Computed values

formula & space group & system & method & remark & result \\
\hline
SrMn2Sb2 & P-3m1 & ε_biax = +2% in the (0001) plane, all other strains zero & r²SCAN & not the ground state; doubtful: it relaxed to a cell whose proportions differ from the given one's by over 8% & density of states within about 0.2 eV of the Fermi level 0.175 states/eV per atom; spin polarisation near the Fermi level -58.69 %; largest spin moment on one atom 4.618 μB; energy relative to the unstrained cell 7.737 meV/atom; mean in-plane stress, positive in tension 2.025 GPa \\
Pt4Pd3Al & I4/mmm & - & r2SCAN+D3(BJ)-ATM+SOC & - & density of states within about 0.2 eV of the Fermi level 1.011 states/eV per atom \\
MgNbAl4 & F-43m & - & r²SCAN & - & density of states within about 0.2 eV of the Fermi level 0.686 states/eV per atom; shear modulus (Hill average) 76.67 GPa; Young's modulus (Hill average) 186.8 GPa; elastic constant C11 230.2 GPa; elastic constant C12 50.37 GPa; elastic constant C44 68.91 GPa \\
CuGeP2 & I-42d & - & PBEsol & - & density of states within about 0.2 eV of the Fermi level 0.484 states/eV per atom; shear modulus (Hill average) 19.61 GPa; Young's modulus (Hill average) 54.98 GPa; elastic constant C11 103.9 GPa; elastic constant C12 96.48 GPa; elastic constant C13 79.44 GPa \\
TaMo2SiC4 & P3m1 & - & r²SCAN & - & density of states within about 0.2 eV of the Fermi level 0.248 states/eV per atom \\
CaCuPtSi2 & I-4m2 & -1.2% biaxial strain parallel to (001) & HSE06 & - & density of states within about 0.2 eV of the Fermi level 0.366 states/eV per atom; energy relative to the unstrained cell 2.707 meV/atom; mean in-plane stress, positive in tension -2.035 GPa \\
Al2Ga2NAs3 & Pmm2 & - & LDA & - & density of states within about 0.2 eV of the Fermi level 0.035 states/eV per atom \\
TiMo2Se6 & P3m1 & -0.5% biaxial strain in the (0001) plane & HSE06+D3(BJ) & - & density of states within about 0.2 eV of the Fermi level 0.093 states/eV per atom; energy relative to the unstrained cell 0.702 meV/atom; mean in-plane stress, positive in tension -1.202 GPa \\
InAlSe2Te & Cm & - & TM & - & density of states within about 0.2 eV of the Fermi level 0.066 states/eV per atom \\
Y2CuAgC & P4/mmm & - & HISS & - & density of states within about 0.2 eV of the Fermi level 0.550 states/eV per atom; shear modulus (Hill average) 40.43 GPa; Young's modulus (Hill average) 106.0 GPa; elastic constant C11 194.7 GPa; elastic constant C12 40.87 GPa; elastic constant C13 46.45 GPa \\
Hf3ZrCN3 & Pm-3m & - & SOGGA & - & density of states within about 0.2 eV of the Fermi level 0.269 states/eV per atom \\
Hg3SnSeTe3 & P4/mmm & on the lattice of Pb3SnSeTe3 & PBEsol & - & density of states within about 0.2 eV of the Fermi level 0.560 states/eV per atom \\
ZrIr & Cmcm & - & PBEsol & - & density of states within about 0.2 eV of the Fermi level 0.785 states/eV per atom \\
BaPdGe2 & R-3m & - & MS2 & - & density of states within about 0.2 eV of the Fermi level 0.345 states/eV per atom; mean Fermi velocity 5.712 10⁵ m/s \\
Ag5In & P-6m2 & - & r²SCAN & - & density of states within about 0.2 eV of the Fermi level 0.267 states/eV per atom; Drude plasma energy (mean over directions) 7.799 eV; Drude plasma energy (in the basal plane) 7.764 eV; Drude plasma energy (along c) 7.867 eV; resistivity times mean free path, ρλ (mean over directions) 10.87 10⁻¹⁶ Ω m²; resistivity times mean free path, ρλ (in the basal plane) 10.44 10⁻¹⁶ Ω m² \\
Au2Cu2SnSb & R3m & - & r²SCAN & - & density of states within about 0.2 eV of the Fermi level 0.343 states/eV per atom; Drude plasma energy (mean over directions) 5.523 eV; Drude plasma energy (in the basal plane) 5.992 eV; Drude plasma energy (along c) 4.440 eV; resistivity times mean free path, ρλ (mean over directions) 14.43 10⁻¹⁶ Ω m²; resistivity times mean free path, ρλ (in the basal plane) 12.66 10⁻¹⁶ Ω m² \\
TiNi2Si2 & I4/mmm & - & OFR2 & - & density of states within about 0.2 eV of the Fermi level 0.756 states/eV per atom \\
ZrMoSe3Te & P3m1 & - & OFR2 & - & density of states within about 0.2 eV of the Fermi level 0.259 states/eV per atom \\
TiMoSi2C4 & P3m1 & at 16 GPa & optB88-vdW & - & density of states within about 0.2 eV of the Fermi level 0.257 states/eV per atom \\
SrCuGe2Si & I4mm & - & HSE06 & - & density of states within about 0.2 eV of the Fermi level 0.170 states/eV per atom \\
WMoRu3Rh3 & Amm2 & - & LDA & - & density of states within about 0.2 eV of the Fermi level 0.631 states/eV per atom \\
Zr2VMo2 & R-3m & on the lattice of Ti2VMo2 & r2SCAN+SOC & - & density of states within about 0.2 eV of the Fermi level 0.945 states/eV per atom \\
PtCu3 & Pm-3m & +3% uniaxial strain along [110] & WC & - & density of states within about 0.2 eV of the Fermi level 0.465 states/eV per atom; mean Fermi velocity 5.709 10⁵ m/s \\
TiIn & P4/mmm & - & LDA & - & density of states within about 0.2 eV of the Fermi level 0.809 states/eV per atom; mean Fermi velocity 3.611 10⁵ m/s \\
NbSiSb & P4/nmm & - & r²SCAN & - & density of states within about 0.2 eV of the Fermi level 0.160 states/eV per atom; Drude plasma energy (mean over directions) 2.385 eV; Drude plasma energy (in the basal plane) 2.409 eV; Drude plasma energy (along c) 2.334 eV; resistivity times mean free path, ρλ (mean over directions) 46.45 10⁻¹⁶ Ω m²; resistivity times mean free path, ρλ (in the basal plane) 43.50 10⁻¹⁶ Ω m² \\
Hf3TaAl2C2 & P3m1 & - & SOGGA & - & density of states within about 0.2 eV of the Fermi level 0.327 states/eV per atom \\
TiRh3 & Pm-3m & - & rMS-RPBEl & - & density of states within about 0.2 eV of the Fermi level 0.846 states/eV per atom; mean Fermi velocity 4.195 10⁵ m/s \\
2H-elemental silver & - & - & mBEEF & - & density of states within about 0.2 eV of the Fermi level 0.270 states/eV per atom; mean Fermi velocity 14.15 10⁵ m/s \\
TaNbW6 & P4/mmm & - & mBEEF & doubtful: the k-mesh, or the interpolation on it, may be too coarse & density of states within about 0.2 eV of the Fermi level 0.366 states/eV per atom \\
Ca2P & Pnnm & keeping the Sr2P lattice & WC & - & density of states within about 0.2 eV of the Fermi level 0.949 states/eV per atom \\
NbPt2 & Immm & uniaxially strained by +3% along [010] & optB86b-vdW & - & density of states within about 0.2 eV of the Fermi level 0.554 states/eV per atom; mean Fermi velocity 6.211 10⁵ m/s; energy relative to the unstrained cell 9.681 meV/atom; uniaxial stress, positive in tension 6.681 GPa \\
CaY2P & R-3m & - & r²SCAN & - & density of states within about 0.2 eV of the Fermi level 0.923 states/eV per atom; mean Fermi velocity 2.339 10⁵ m/s; Drude plasma energy (mean over directions) 2.353 eV; Drude plasma energy (in the basal plane) 2.673 eV; Drude plasma energy (along c) 1.523 eV; resistivity times mean free path, ρλ (mean over directions) 26.03 10⁻¹⁶ Ω m² \\